HSE06 gives an In_Cd center in ordered Cd₀.₅Zn₀.₅Se in No. 8 (2a site at (0, 0, 0)) a transition level above valence band (+1/0) of 1.83 eV and a transition level below conduction band (+1/0) of 0.02 eV.